## HfZr2N (Cmc21)
the Boltzmann equation for a metal (on r2SCAN's electron-phonon coupling, with PBEsol's spin-orbit correction) results
mean free path of electrons at 300 K in r2SCAN, with any correction for spin-orbit coupling: 3.9 nm
phonon-limited resistivity at 300 K in r2SCAN, with any correction for spin-orbit coupling: 64.90 μΩ cm
resistivity at 300 K of a square wire 8 nm wide in r2SCAN, with any correction for spin-orbit coupling: 49.6 μΩ cm
Drude lifetime of the electrons at 300 K: 12.4 fs
ratio of the highest to the lowest resistivity by direction in r2SCAN, with any correction for spin-orbit coupling: 3.72
phonon-limited resistivity at 300 K along the best direction in r2SCAN, with any correction for spin-orbit coupling: 39.10 μΩ cm

## Ti4CN3 (R-3m, no. 166)
phonons alone in r2SCAN, at 300 K results
mean free path of electrons at 300 K in r2SCAN, with any correction for spin-orbit coupling: 5.0 nm
phonon-limited resistivity at 300 K: 18.29 μΩ cm

## FeB-type HfSi
the Boltzmann equation for a metal (on r2SCAN's electron-phonon coupling, with PBEsol's spin-orbit correction) results
mean free path of electrons at 300 K in r2SCAN, with any correction for spin-orbit coupling: 18.2 nm
phonon-limited resistivity at 300 K in r2SCAN, with any correction for spin-orbit coupling: 24.23 μΩ cm
resistivity at 300 K of a square wire 8 nm wide in r2SCAN, with any correction for spin-orbit coupling: 63.6 μΩ cm
Drude lifetime of the electrons at 300 K: 35.0 fs
ratio of the highest to the lowest resistivity by direction in r2SCAN, with any correction for spin-orbit coupling: 1.28
phonon-limited resistivity at 300 K along the best direction in r2SCAN, with any correction for spin-orbit coupling: 21.61 μΩ cm

## Ca2ScO3 (Immm, no. 71)
phonons alone in r2SCAN, at 300 K results
mean free path of electrons at 300 K in r2SCAN, with any correction for spin-orbit coupling: 6.9 nm
phonon-limited resistivity at 300 K: 23.78 μΩ cm